Simulation summary

compound & space group & system & functional & remark & principal ¹⁷O hyperfine value (smallest in size) [MHz] & principal ¹⁷O hyperfine value (middle in size) [MHz] & principal ¹⁷O hyperfine value (largest in size) [MHz] & core-polarization part of the isotropic ¹⁷O hyperfine coupling [MHz] \\
\hline
rutile TiO$_{2}$ & P4$_{2}$/mnm, #136 & defect pair of an Al-for-Ti substitution and a Mg-for-Ti substitution ($\mathrm{Al_{Ti}}$–$\mathrm{Mg_{Ti}}$), charge 0, spin 1/2, about C1 symmetry, nucleus: O with 1 O at 1.33 Å, 1 Al at 1.94 Å, 1 Mg at 2.29 Å and 1 Ti at 2.63 Å, 1.33 Å from the atom with the most spin & HSE06 & a lower, rearranged state exists & 36.0 & 39.1 & -196 & 63.6 \\
monoclinic ZrO$_{2}$ & P2$_{1}$/c, #14 & Co-for-Zr substitution ($\mathrm{Co_{Zr}}$), charge +2, spin 5/2, about C1 symmetry, nucleus: O with 1 Co at 2.18 Å and 2 Zr at 2.25 to 2.30 Å, 2.18 Å from the atom with the most spin & HSE06 & a lower, rearranged state exists; the ground state is unsure & 0.78 & 7.62 & -68.6 & 24.9 \\